Computed values

a shorted capacitor of polar (Pca21) ZrO2 (001) between Mo(110) electrodes (10 cation planes thick, bcc Mo strained to fit the film, abrupt single-domain model, polarization counted from cubic fluorite) was studied in TASK on r2SCAN+rVV10 geometries (remark: the same calculation in r2SCAN+rVV10 missed its lab check; includes any change in the interface's bonding), where its n-type SBH difference between polarization states (away from minus toward the electrode) equals 0.02 eV.
the Rh/o-ZrO₂/Rh stack in short circuit ((001)-oriented Pca2_1 film, (111)-oriented metal) (single-domain slab with 8 cation planes, fcc rhodium strained to fit it, atomically abrupt interfaces, polarization measured from the cubic fluorite structure) was studied in r2SCAN+rVV10 (remark: this method missed its lab check; includes any change in the interface's bonding), where its n-type SBH difference between polarization states (away from minus toward the electrode) equals -0.67 eV and its λ_eff equals -0.047 Å.
the TaN/o-Hf₀.₅Zr₀.₅O₂/TaN stack in short circuit ((001)-oriented Pca2_1 film, Ta-terminated (111) electrodes) (8 cation planes thick, ordered alloy, rock-salt TaN strained to fit the film, abrupt single-domain model, polarization counted from cubic fluorite, with 1/2 N added for each outermost cation at its top interface, at the top electrode) was studied in TASK on r2SCAN+rVV10 geometries (remark: the same calculation in r2SCAN+rVV10 missed its lab check; an electrode reconstructed; includes any change in the interface's bonding), where its n-type SBH difference between polarization states (away from minus toward the electrode) equals 0.01 eV.
Within RPBE on r2SCAN+rVV10 geometries, a shorted capacitor of polar (Pca21) Hf0.5Zr0.5O2 (001) between Ti-ended TiN(111) electrodes (8 cation planes thick, ordered alloy, rock-salt TiN strained to fit the film, single domain, polarization counted from cubic fluorite, with Al in place of all the outermost cations and 1/2 O removed for each outermost cation at its top interface, at the top electrode) (remark: the same calculation in r2SCAN+rVV10 missed its lab check; an interface reacted; includes any change in the interface's bonding) is found to have an n-type SBH difference between polarization states (away from minus toward the electrode) of 0.89 eV.
Within LDA on r2SCAN+rVV10 geometries, the W/o-Hf₀.₅Zr₀.₅O₂/W stack in short circuit ((001)-oriented Pca2_1 film, (110)-oriented metal) (8-cation-plane ordered alloy film, ε_biaxial = -2%, W (bcc) strained to match, abrupt contacts, single-domain state, P vs. cubic fluorite) (remark: the same calculation in r2SCAN+rVV10 missed its lab check; includes any change in the interface's bonding) is found to have an n-type SBH difference between polarization states (away from minus toward the electrode) of -0.36 eV.
Within TASK on r2SCAN+rVV10 geometries, the Mo/o-Hf₀.₅Zr₀.₅O₂/Mo stack in short circuit ((001)-oriented Pca2_1 film, (110)-oriented metal) (8 cation planes thick, ordered alloy, bcc Mo strained to fit the film, abrupt single-domain model, polarization counted from cubic fluorite, with Nb in place of all the outermost cations and 1/2 O added for each outermost cation at its top interface, at the bottom electrode) (remark: the same calculation in r2SCAN+rVV10 missed its lab check; includes any change in the interface's bonding) is found to have an n-type SBH difference between polarization states (away from minus toward the electrode) of 0.11 eV.
a short-circuited Mo(110)/wurtzite Al₀.₆₇Sc₀.₃₃N(0001)/Mo(110) capacitor (8 cation planes thick, ordered alloy with zigzag chains of the rarer cation, at +1% biaxial strain, bcc Mo strained to fit the film, abrupt single-domain model) was studied in PBEsol on r2SCAN+rVV10 geometries (remark: the same calculation in r2SCAN+rVV10 missed its lab check; includes any change in the interface's bonding), where its n-type SBH difference between polarization states (away from minus toward the electrode) equals -0.29 eV.
the Ru(0001)/w-AlN(0001)/Ru(0001) junction in short circuit (8 cation planes thick, hcp Ru strained to fit the film, abrupt single-domain model, with 1/3 N removed for each outermost cation at its top interface, at the bottom electrode) was studied in RPBE on r2SCAN+rVV10 geometries (remark: the same calculation in r2SCAN+rVV10 missed its lab check; a band edge may be pinned at the Fermi level; includes any change in the interface's bonding), where its n-type SBH difference between polarization states (away from minus toward the electrode) equals -0.26 eV.
a shorted capacitor of wurtzite Al0.86B0.14N (0001) between N-ended WN(0001) electrodes (8 cation planes thick, ordered alloy with zigzag chains of the rarer cation, NiAs-type WN strained to fit the film, abrupt single-domain model) was studied in RPBE on r2SCAN+rVV10 geometries (remark: the same calculation in r2SCAN+rVV10 missed its lab check; the electrode is strained by up to 5.5%; an electrode reconstructed; includes any change in the interface's bonding), where its n-type SBH difference between polarization states (away from minus toward the electrode) equals -0.45 eV.
a shorted capacitor of polar (Pca21) Hf0.5Zr0.5O2 (111) between Ru(0001) electrodes (6 cation planes thick, ordered alloy, hcp Ru strained to fit the film, single domain, polarization counted from cubic fluorite, with Ga in place of all the outermost cations and 1/2 O removed for each outermost cation at its top interface, at the bottom electrode) was studied in PBEsol with a finer k-mesh on r2SCAN+rVV10 geometries (remark: the same calculation in r2SCAN+rVV10 missed its lab check; an interface reacted; includes any change in the interface's bonding), where its n-type SBH difference between polarization states (away from minus toward the electrode) equals -0.13 eV.
the Rh(111)/Pca2_1-Hf₀.₅Zr₀.₅O₂(111)/Rh(111) junction in short circuit (6 cation planes thick, ordered alloy, fcc Rh strained to fit the film, abrupt single-domain model, polarization counted from cubic fluorite, with 1/2 F added for each outermost cation at its top interface, at the bottom electrode) was studied in TASK on r2SCAN+rVV10 geometries (remark: the same calculation in r2SCAN+rVV10 missed its lab check; rough, as the potential in the film isn't linear; includes any change in the interface's bonding), where its n-type SBH difference between polarization states (away from minus toward the electrode) equals 0.06 eV.
ferroelectric orthorhombic (Pca2_1) Hf₀.₅Zr₀.₅O₂(001) sandwiched between RuAl(110) electrodes under short-circuit conditions (8 cation planes thick, ordered alloy, CsCl-type RuAl strained to fit the film, abrupt single-domain model, polarization counted from cubic fluorite, with 1/2 N added for each outermost cation at its top interface, at the top electrode) was studied in TASK on r2SCAN+rVV10 geometries (remark: the same calculation in r2SCAN+rVV10 missed its lab check; includes any change in the interface's bonding), where its n-type SBH difference between polarization states (away from minus toward the electrode) equals 0.40 eV.
Within PBEsol on r2SCAN+rVV10 geometries, a shorted thin-film capacitor of wurtzite-structured Al₀.₆₇Sc₀.₃₃N(0001) with Ti-terminated TiN(111) as top and bottom electrodes (8 cation planes thick, ordered alloy with zigzag chains of the rarer cation, rock-salt TiN strained to fit the film, abrupt single-domain model, with W in place of the metal of the electrode's first plane at its top interface, at the bottom electrode) (remark: the same calculation in r2SCAN+rVV10 missed its lab check; the electrode is strained by up to 5.6%; an electrode reconstructed; includes any change in the interface's bonding) is found to have an n-type SBH difference between polarization states (away from minus toward the electrode) of -0.91 eV.
a polar tetragonal (P4mm) PbZr₀.₅Ti₀.₅O₃(001) slab between the (001) faces of two short-circuited copper electrodes (16 cation planes thick, ending in (Zr,Ti)O2 below and PbO above, ordered alloy, fcc Cu strained to fit the film, single domain, at the top electrode) was studied in LDA on r2SCAN+rVV10 geometries (remark: the same calculation in r2SCAN+rVV10 missed its lab check; an interface reacted; a band edge may be pinned at the Fermi level; includes any change in the interface's bonding), where its n-type SBH difference between polarization states (away from minus toward the electrode) equals 0.10 eV.
a shorted capacitor of wurtzite AlN (0001) between Pt(111) electrodes (8 cation planes thick, fcc Pt strained to fit the film, single domain, with 1/3 F added for each outermost cation at its top interface, at the bottom electrode) was studied in TASK on r2SCAN+rVV10 geometries (remark: the same calculation in r2SCAN+rVV10 missed its lab check; an electrode reconstructed; an interface reacted; includes any change in the interface's bonding), where its n-type SBH difference between polarization states (away from minus toward the electrode) equals -0.10 eV.
a shorted thin-film capacitor of wurtzite-structured Ga₀.₆₇Sc₀.₃₃N(0001) with Al-terminated RuAl(001) as top and bottom electrodes (thickness 8 cation layers, zigzag-chain ordering of the minority cation, RuAl in the CsCl structure strained to the film's in-plane lattice, single domain, abrupt interfaces) was studied in r2SCAN+rVV10 (remark: this method missed its lab check; includes any change in the interface's bonding), where its n-type SBH difference between polarization states (away from minus toward the electrode) equals 0.21 eV and its λ_eff equals 0.008 Å.